First-principles data

crystal	space group	method	calculated Eg [eV]
Li2HCl	R-3m	GGA-PBEsol	3.90